Computed values

According to transition-state theory on r²SCAN+rVV10 (no better than guessing on published processes), the initial uptake of tricarbonyl(trimethylenemethane)ruthenium after the inhibitor bis(dimethylamino)dimethylsilane (100 Pa; a full layer wherever it stays) on clean Ru(0001) vs. amorphous Ta₂O₅ with 4.7 OH/nm² (precursor at 10 Pa) (remark: this method missed its lab check on sticking probabilities; first steps on ideal surfaces, not a film's selectivity; one patch of a glass that a learned potential made; the slab has a lower form; this approach missed its lab check on selectivity; uptake on Ru(0001) may be too high) has a log10[uptake rate on Ru(0001) / uptake rate on Ta₂O₅] at 150 °C of 13.2.
According to LAK on r²SCAN geometries, an H atom (of a hydroxyl; nearest O at 1.000 and 1.63 Å; its O has In at 2.21 Å (which has 6 O), In at 2.25 Å (5 O), In at 2.37 Å (6 O)) at interstitial H (charge +1; as a hydroxyl; nearest metals Zn at 2.3 Å, In at 2.6 Å, In at 2.7 Å, In at 2.8 Å and In at 2.9 Å) in amorphous 5:1:3 indium-gallium-zinc oxide (remark: such values missed their lab check, which had only other elements; a learned potential made the glass) has a ²H C_Q of 0.190 MHz and an asymmetry ηQ of the quadrupole coupling tensor of 0.05.
According to harmonic transition-state theory on rev-vdW-DF2, the reaction TaH3Cp2* → TaH3(Cp)* + (Cp)* on Si-terminated TaSi2(10-12) (remark: this method missed its lab check on barriers; it probably has a faster way to split; DFT didn't follow the whole path) has a log10 of the forward rate constant in s⁻¹ at 200 °C of 4.0, a log10 of the forward rate constant in s⁻¹ at 300 °C of 5.6, a log10 of the forward rate constant in s⁻¹ at 400 °C of 6.7 and a log₁₀ of the surface reaction probability per collision from the gas phase at 300 °C of -0.5.
At the r2SCAN level, a Zn atom (bonded to 4 O; 3.75 Å from the defect) at interstitial H (charge -1; as H on metal; nearest metals Ga at 1.6 Å, In at 2.2 Å, Zn at 2.5 Å, In at 3.4 Å and Ga at 3.5 Å) in amorphous 1:1:4 indium-gallium-zinc oxide (remark: not checked against measurements; a learned potential made the glass; usually not the lowest form at this charge; includes a lasting rearrangement of the glass; without the cell's charged background, about 0.2 eV higher per unit of positive charge; with the core hole its sign may differ) shows an initial-state Zn 1s core-level binding energy shift relative to the Zn average in the defect-free film of -0.17 eV and an initial-state Zn 1s core-level shift (CLS) from the same atom's binding energy in the pristine structure of 0.05 eV.
At the PBEsol ΔSCF on r²SCAN+rVV10 geometries level, a Ta atom (in C8H24N4Ta; bonded to 4 N, and to O of the surface) of reacted Ta(NMe2)5 (split into C8H24N4Ta (on O) and C2H6N (on Si)) on dried amorphous SiO2, with strained, exposed Si and 1.4 free OH per nm² (coverage 0.69 per nm²) (remark: not checked against measurements; one small patch, and a learned potential made the glass; the surface is metastable, as it has a lower form; other products may be lower; less sure for a transition metal in a compound) shows a core-level Ta 4f7/2 binding-energy shift (relative to Ta bonded to 5 N in gaseous Ta(NMe2)5) of 0.79 eV.
According to r²SCAN ΔSCF on HSE06 geometries, an O atom (bonded to 2 Hf at 2.06 to 2.11 Å and 1 Zr at 2.14 Å; 2.7 Å from the defect's centre; 5.7 Å into the orthorhombic Hf0.5Zr0.5O2 from the interface) at an O vacancy (charge +1; spin moment 1 μB; 3.0 Å into the orthorhombic Hf0.5Zr0.5O2 from the interface) in a stack of orthorhombic Hf0.5Zr0.5O2(100) on amorphous SiO2 (remark: atoms' shifts narrowly missed their lab check; one small model of the interface; the alloy is an ordered stand-in; the mean of any spin-split line) has an O 1s CLS vs. the same atom with the defect absent of 0.15 eV.
According to r²SCAN+rVV10//rev-vdW-DF2, the reaction SiClN(C(CH3)(NCH3))(CH3)* → Me-amd* + SiCl* on Sc/Si-terminated ScSi(010) (axes c < a < b) (Me-amd: N,N'-dimethylacetamidinate) (remark: not checked against measurements; the program warned about an electronic state; a bond is so stretched that an adsorbate may be little more than its pieces) has a ΔrE for separately adsorbed species of -1.14 eV.
At the RPBE//rev-vdW-DF2 level, the reaction MoH(Cp)* → MoH* + (Cp)* on Mo/N-terminated β-Mo2N(001) (remark: this method puts whole depositions too far uphill) shows a ΔrE for separately adsorbed species of 1.45 eV.